Simulation summary

Crystal; System; Method; Remark; Computed doped-minus-undoped band gap difference using the host-like band edges [eV]
γ-InSe:Cl (R3m) with 6.25% of Se replaced by Cl (1.1 × 10^21 cm^-3); bulk layered host, neutral dopant superlattice, site next to 3 In on the +z side of its layer, pristine r2SCAN+rVV10 lattice constants, without spin-orbit coupling; r2SCAN on r2SCAN+rVV10 geometries; the same calculation in HSE06 missed its lab check; -0.119
Se-site-doped 2H-WSe2 (P63/mmc) with an atomic ratio Br/(Se + Br) of 2.08% (6.7×10²⁰ cm⁻³); layered crystal in bulk form, neutral dopant superlattice, r2SCAN+rVV10 cell parameters of the undoped host, SOC excluded; HSE06 on r2SCAN+rVV10 geometries; "this method missed its lab check; its carriers are neither clearly free nor bound"; -0.052